DFT results

LiCl, (10-10)-oriented film, slab thickness of about 14 Å / GGA-PBEsol / ionization potential 7.48 eV